According to LDA, Pd13Sn2 (P-1, no. 2) (remark: doubtful: it includes the strain energy of another functional's geometry) has a formation energy of -0.27 eV/atom. According to PBEsol, a Hg dopant on an Al site in Zr5AlSb3 (P6_3/mcm, no. 193) (1 out of 4) has a substitution energy of 0.33 eV.